DFT results

According to HSE06 hybrid DFT, Ba2AuCu in #160 has a lowest zone-center optical phonon frequency (negative if imaginary) of 48.08 cm-1.
At the DFT (PBEsol) level, MoWB in #63 (remark: without LO-TO splitting) shows a maximum zone-center phonon frequency (no LO-TO splitting) of 670 cm-1.
According to HSE06 hybrid DFT, Pt2Cu3 in #166 has a N(E) within ~0.2 eV of E_F of 0.277 states/eV per atom, an isotropic shear modulus μ (Hill approximation) of 74.50 GPa, a Young's modulus (Voigt–Reuss–Hill average) of 197.4 GPa, a single-crystal elastic constant C11 of 353.8 GPa, a single-crystal elastic constant C12 of 128.2 GPa and a single-crystal elastic constant C13 of 115.7 GPa.
At the SevenNet-l3i5 (machine-learned potential) level, MgBeSi2As4 in #82 shows a single-crystal elastic constant C44 of 32.73 GPa, a Poisson's ratio from the Hill-averaged bulk and shear moduli of 0.331, a polycrystalline longitudinal sound velocity of 5.110 km/s, a transverse acoustic velocity v_T in polycrystalline form of 2.571 km/s and a Debye temperature derived from elastic moduli of 308.0 K.